First-principles data

We ran r²SCAN+rVV10 on ZrO2:Sb (Pca2₁, 6.25% cation-site substitution, 1.56% of O sites vacant for charge balance) (stress-free, one quasi-random Zr30Sb2O63 cell, uniform polarization reversal with the polar and spacer layers swapping roles) and found that its average anion displacement during polarization switching, measured against the cations is 0.527 angstrom and its path-averaged effective charge of an anion is -1.92 e. We ran r²SCAN+rVV10 on polar orthorhombic (Pca21) ZrO2 with La on 12.5% of the cation sites and compensating vacancies on 3.12% of the O sites, with the dopants filling adjacent cation planes in turn, normal to the polar phase's b axis (stress-free, Zr28La4O62 cell, uniform polarization reversal with oxygen crossing the cation planes, through Pbcm) (remark: includes an atom's hop to another site) and found that its average anion displacement during polarization switching, measured against the cations is 0.733 angstrom and its path-averaged effective charge of an anion is -2.02 e. When Sn-doped polar orthorhombic (Pca2_1) Hf0.5Zr0.5O2 with Sn on 6.25% of the cation sites and uncompensated vacancies on 1.56% of the O sites (stress-free, one quasi-random Hf15Zr15Sn2O63 cell, uniform polarization reversal with oxygen crossing the cation planes, through Pbcm) is calculated with r²SCAN+rVV10, the average anion displacement during polarization switching, measured against the cations is 0.693 angstrom and the path-averaged effective charge of an anion is -2.07 e. When Lu/Ta co-substituted Pca2₁ Hf0.5Zr0.5O2 (Lu on 12.5% of cation sites, Ta on 12.5% of cation sites) (stress-free, one quasi-random Hf12Zr12Lu4Ta4O64 cell, uniform polarization reversal with oxygen crossing the cation planes, through Pbcm) is calculated with r²SCAN+rVV10, the average anion displacement during polarization switching, measured against the cations is 0.693 angstrom and the path-averaged effective charge of an anion is -2.03 e. When Gd/Nb co-substituted Pca2₁ HfO2 (Gd on 3.12% of cation sites, Nb on 3.12% of cation sites) (stress-free, one quasi-random Hf30GdNbO64 cell, uniform polarization reversal with the polar and spacer layers swapping roles) is calculated with r²SCAN+rVV10, the average anion displacement during polarization switching, measured against the cations is 0.574 angstrom and the path-averaged effective charge of an anion is -1.95 e. We ran r²SCAN+rVV10 on polar orthorhombic (Pca21) ZrO2 with Y on 6.25% of the cation sites and compensating vacancies on 1.56% of the O sites, with the dopants filling adjacent cation planes in turn, normal to the polar phase's c axis (stress-free, Zr30Y2O63 cell, uniform polarization reversal with the polar and spacer layers swapping roles) and found that its average anion displacement during polarization switching, measured against the cations is 0.496 angstrom and its path-averaged effective charge of an anion is -1.98 e. When the polar Pca2₁ phase of Hf0.5Zr0.5O2 with 6.25 cat.% Ce ((111) film at -3% biaxial strain, one quasi-random Hf15Zr15Ce2O64 cell, uniform polarization reversal with the polar and spacer layers swapping roles) is calculated with r²SCAN+rVV10, the average anion displacement during polarization switching, measured against the cations is 0.572 angstrom and the path-averaged effective charge of an anion is -1.96 e. When the polar Pca2₁ phase of Hf0.5Zr0.5O2 with 6.25 cat.% Ti ((111) film at -1% biaxial strain, one quasi-random Hf15Zr15Ti2O64 cell, uniform polarization reversal with the polar and spacer layers swapping roles) is calculated with r²SCAN+rVV10, the average anion displacement during polarization switching, measured against the cations is 0.586 angstrom and the path-averaged effective charge of an anion is -1.97 e. We ran r²SCAN+rVV10 on wurtzite Al0.75Sc0.25N with Lu on 12.5% of the cation sites (stress-free, one quasi-random Al30Sc12Lu6N48 cell, uniform polarization reversal through the layered hexagonal structure) and found that its average anion displacement during polarization switching, measured against the cations is 1.016 angstrom and its path-averaged effective charge of an anion is -3.04 e. We ran r²SCAN+rVV10 on Hf0.5Zr0.5O2:La (Pca2₁, 6.25% cation-site substitution, 1.56% of O sites vacant for charge balance) ((001) film at 0% biaxial strain, one quasi-random Hf15Zr15La2O63 cell, uniform polarization reversal through the tetragonal structure) (remark: the tetragonal structure is distorted) and found that its average anion displacement during polarization switching, measured against the cations is 0.516 angstrom and its path-averaged effective charge of an anion is -1.96 e. When Pca2_1 ZrO2:(Al,Sc) with 3.12% Al and 3.12% Sc on the cation sublattice and 1.56% charge-compensating V_O on the O sublattice (stress-free, one quasi-random Zr30AlScO63 cell, uniform polarization reversal with oxygen crossing the cation planes, through Pbcm) is calculated with r²SCAN+rVV10, the average anion displacement during polarization switching, measured against the cations is 0.727 angstrom and the path-averaged effective charge of an anion is -2.01 e. When the polar Pca2₁ phase of Hf0.5Zr0.5O2 with 6.25 cat.% Ge ((001) film at -3% biaxial strain, one quasi-random Hf15Zr15Ge2O64 cell, uniform polarization reversal with oxygen crossing the cation planes, through Pbcm) is calculated with r²SCAN+rVV10, the average anion displacement during polarization switching, measured against the cations is 0.731 angstrom and the path-averaged effective charge of an anion is -1.98 e. When wurtzite Al0.67Sc0.33N with 16.7% La on the cation sublattice ((0001) film at -2% biaxial strain, one quasi-random Al24Sc16La8N48 cell, uniform polarization reversal through the layered hexagonal structure) is calculated with r²SCAN+rVV10, the average anion displacement during polarization switching, measured against the cations is 1.165 angstrom and the path-averaged effective charge of an anion is -2.94 e. We ran r²SCAN+rVV10 on Y/Ta co-substituted Pca2₁ Hf0.5Zr0.5O2 (Y on 6.25% of cation sites, Ta on 6.25% of cation sites) (stress-free, one quasi-random Hf14Zr14Y2Ta2O64 cell, uniform polarization reversal with oxygen crossing the cation planes, through Pbcm) and found that its average anion displacement during polarization switching, measured against the cations is 0.698 angstrom and its path-averaged effective charge of an anion is -2.03 e. When polar orthorhombic (Pca21) Hf0.5Zr0.5O2 with Nb on 12.5% of the cation sites and compensating vacancies on 3.12% of the cation sites (stress-free, one quasi-random Zr14Hf13Nb4O64 cell, uniform polarization reversal with oxygen crossing the cation planes, through Pbcm) is calculated with r²SCAN+rVV10, the average anion displacement during polarization switching, measured against the cations is 0.684 angstrom and the path-averaged effective charge of an anion is -2.04 e. When HfO2:Al (Pca2₁, 6.25% cation-site substitution, 1.56% of O sites vacant for charge balance) ((111) film at -2% biaxial strain, one quasi-random Hf30Al2O63 cell, uniform polarization reversal with oxygen crossing the cation planes, through Pbcm) is calculated with r²SCAN+rVV10 (remark: the polar phase is strongly distorted), the average anion displacement during polarization switching, measured against the cations is 0.786 angstrom and the path-averaged effective charge of an anion is -2.02 e. When the polar Pca2₁ phase of ZrO2 with 6.25 cat.% Ti ((001) film at +3% biaxial strain, one quasi-random Zr30Ti2O64 cell, uniform polarization reversal with oxygen crossing the cation planes, through Pbcm) is calculated with r²SCAN+rVV10, the average anion displacement during polarization switching, measured against the cations is 0.830 angstrom and the path-averaged effective charge of an anion is -2.09 e. We ran r²SCAN+rVV10 on Al-doped ferroelectric orthorhombic HfO2 (Pca2_1, 12.5% of cation sites) with charge-compensating vacancies on 3.12% of the O sites and the dopants successively filling adjacent cation planes perpendicular to the a axis (stress-free, Hf28Al4O62 cell, uniform polarization reversal through the tetragonal structure) (remark: the tetragonal structure is distorted) and found that its average anion displacement during polarization switching, measured against the cations is 0.394 angstrom and its path-averaged effective charge of an anion is -1.92 e. When HfO2:Co (Pca2₁, 3.12% cation-site substitution, 1.56% of O sites vacant for charge balance) (stress-free, one quasi-random Hf31CoO63 cell, uniform polarization reversal with oxygen crossing the cation planes, through Pbcm) is calculated with r²SCAN+rVV10, the average anion displacement during polarization switching, measured against the cations is 0.693 angstrom and the path-averaged effective charge of an anion is -2.02 e. We ran r²SCAN+rVV10 on Li-Ga co-doped wurtzite ZnO with 8.33% Li and 8.33% Ga on the cation sites (stress-free, one quasi-random Zn40Li4Ga4O48 cell, uniform polarization reversal through the layered hexagonal structure) and found that its average anion displacement during polarization switching, measured against the cations is 1.217 angstrom and its path-averaged effective charge of an anion is -2.01 e. When La/F co-substituted polar orthorhombic Hf0.5Zr0.5O2, La at 12.5% of the cation sublattice and F at 6.25% of the anion sublattice (stress-free, one quasi-random Hf14Zr14La4O60F4 cell, uniform polarization reversal with oxygen crossing the cation planes, through Pbcm) is calculated with r²SCAN+rVV10, the average anion displacement during polarization switching, measured against the cations is 0.778 angstrom and the path-averaged effective charge of an anion is -1.90 e. We ran r²SCAN+rVV10 on Pca2_1 ZrO2:(Gd,Ge) with 6.25% Gd and 3.12% Ge on the cation sublattice and 1.56% charge-compensating V_O on the O sublattice (stress-free, one quasi-random Zr29Gd2GeO63 cell, uniform polarization reversal with the polar and spacer layers swapping roles) and found that its average anion displacement during polarization switching, measured against the cations is 0.492 angstrom and its path-averaged effective charge of an anion is -1.97 e. When polar orthorhombic (Pca21) ZrO2 with Ga on 6.25% of the cation sites and F on 3.12% of the anion sites (stress-free, one quasi-random Zr30Ga2O62F2 cell, uniform polarization reversal with oxygen crossing the cation planes, through Pbcm) is calculated with r²SCAN+rVV10, the average anion displacement during polarization switching, measured against the cations is 0.763 angstrom and the path-averaged effective charge of an anion is -1.96 e. When wurtzite AlN with 4.17% Cr on the cation sublattice (stress-free, one quasi-random Al46Cr2N48 cell, uniform polarization reversal through the layered hexagonal structure) is calculated with r²SCAN+rVV10, the average anion displacement during polarization switching, measured against the cations is 1.161 angstrom and the path-averaged effective charge of an anion is -2.98 e.